TPSS run on Y2ScInAl8N12 in Cm finished: calculated energy band gap = 2.77 eV
MACE-MPA-0 (machine-learned potential) run on Al2GaBNP3 in Amm2 finished: longitudinal acoustic velocity (polycrystalline average) = 6.563 km s⁻¹, transverse wave speed c_T in a polycrystalline solid = 3.599 km s⁻¹, Θ_D (elastic) = 476.3 K
PBE+D3(BJ) run on NbMoS4 (niobium molybdenum sulfide) in Cm, 2D form, thickness of 2 layers finished: nearest-neighbor distance averaged over all atoms = 2.418 angstrom, vertical distance between the top and bottom atoms = 9.025 angstrom, mean spacing of neighbouring layers = 5.880 angstrom
PBE run on Si2GeSn in R3m, (11-20) surface, 6.2 Å film, hydrogen-capped finished: γ (relative to bulk and molecular H2) = 0.133 J/m^2
PBE+D3(BJ) run on Ga6SeS5 in Cm finished: mean spacing of neighbouring layers = 7.748 angstrom
MACE-MPA-0 (machine-learned potential) run on lanthanum orthoantimonate (LaSbO4) in Pbcn, (010) slab, film thickness 12.9 Å finished: surface energy γ = 1.09 J/m^2
PBE+D3(BJ) run on NiBNBi in P4/nmm finished: E_form = 0.11 eV atom⁻¹
PBE run on gamma-TiCu in P4/nmm, (110) slab, film thickness 4.4 Å finished: workfunction = 4.18 eV
r2SCAN+rVV10 run on Ba3SrMo4O16 in P1, N substituting for O (site 16 of 16), 1 in 32 finished: calculated largest spacing between adjacent energy levels near the Fermi level = 2.397 eV, calculated ε(lowest unoccupied) − ε(highest occupied) = 1.178 eV
PBEsol run on Co5NiCu2 in P2/m finished: E_form = 0.07 eV atom⁻¹
PBEsol run on SnGeO4 in P-421m, (001) surface, 6.1 Å film finished: nearest-neighbor distance averaged over all atoms = 1.818 angstrom, extent of the slab's atomic coordinates along the surface normal = 5.053 angstrom, shortest interatomic distance = 1.772 angstrom
LDA run on ordered WS1.2Se0.8 in Cm, neutral Se-on-S antisite defect (site 4 of 6), 30-atom host supercell, chemical potentials taken from the elemental phases (remark: doubtful: it includes the strain energy of another functional's geometry) finished: E_form = 0.86 eV
LAK run on titanium nitride (TiN) finished: mean density of states in a window of roughly ±0.4 eV centred on E_F = 0.397 states/eV per atom
PBEsol run on FeB-type hafnium monosilicide in Pnma finished: mean density of states in a window of roughly ±0.2 eV centred on E_F = 0.218 states/eV per atom
r2SCAN+D3(BJ) run on SnGeS2Se2 in C2/m, 2D form, thickness of 2 layers finished: cleavage energy E_cl = 0.29 J/m^2
r2SCAN+rVV10 run on vanadium monoselenide (VSe) in P63/mmc, (11-20) slab, film thickness 7.3 Å (remark: not the ground state) finished: net magnetic moment μ = 1.36 Bohr magnetons per atom
PBEsol run on In2PAs in I-42d finished: cell volume per atom = 26.6 Å³ per atom
PBEsol+D3(BJ) run on MgCdIn4O8 (magnesium cadmium indium oxide) in F-43m finished: cell volume per atom = 13.2 Å³ per atom
SevenNet-0 (machine-learned potential) run on AlW2Mo3 intermetallic in Pm finished: incompressibility = 248 GPa
PBE run on ordered Si0.5Ge0.5 in Pmma, (100) slab, hydrogen-terminated film, 9.9 Å thick finished: nucleus-to-nucleus film thickness excluding hydrogen atoms = 7.936 angstrom, minimum pair distance r_min (H atoms omitted) = 2.361 angstrom
PBEsol run on MgHf2N3I in P4/mmm, (110) slab, film thickness 11.2 Å finished: workfunction = 4.85 eV
PBE run on ordered Mg0.5Zn0.5O in P3m1, (11-20) slab, film thickness 8.2 Å finished: calculated energy band gap = 2.26 eV; vs lab value: Mg0.5Zn0.5O (alloy): band gap 4.5 eV (film, metastable solid solution)
rSCAN run on ordered LiI0.75Cl0.25 in Pm-3m finished: electron effective mass m* = 0.39 m₀
revPBE+D3(BJ) run on InGaSe2 in R3m finished: E_form = -0.49 eV atom⁻¹
SevenNet-0 (machine-learned potential) run on Cs3Rb3Cl3IBr2 in Cmm2 finished: E_form = -1.85 eV atom⁻¹
PBEsol run on Si2GeC in P3m1 finished: mean density of states in a window of roughly ±0.4 eV centred on E_F = 0.241 states/eV per atom
r2SCAN run on MnFePd3Ni3 intermetallic in Pmmm, substitutional Li on the Pd site (next to 4 Mn, 4 Ni and 4 Pd), dopant: Li, 8.33% finished: lattice parameter along the a axis = 3.705 angstrom, unit cell dimension b = 3.721 angstrom, cell length c = 7.441 angstrom, average distance from the dopant site to its 12 nearest neighbors = 2.679 angstrom, ΔV/V (per-atom volumes) = -0.532 %
revPBE+D3 run on ordered AlTe0.5Se0.5, substitutional Sn on the Al site (next to 1 Al and 3 Te) in a sheet, site fraction 1/18 finished: largest on-site spin moment = 0.044 Bohr magnetons
MS2 run on Ga2NP in R3m, (11-20) slab, film thickness 3.5 Å (remark: doubtful: it includes the strain energy of another functional's geometry) finished: surface energy γ = 0.54 J/m^2
r2SCAN run on Mg2H2O3 in P-3m1, neutral H vacancy, 28-atom cell finished: net spin magnetisation per cell = 1 Bohr magnetons, largest on-site spin moment = 0.628 Bohr magnetons
revTPSS run on cobalt metastannate (CoSnO3) in R-3 finished: net magnetic moment μ = 0.60 Bohr magnetons per atom
PBEsol run on TiCuAl4 intermetallic in I4/mmm (remark: doubtful) finished: mean density of states in a window of roughly ±0.4 eV centred on E_F = 0.746 states/eV per atom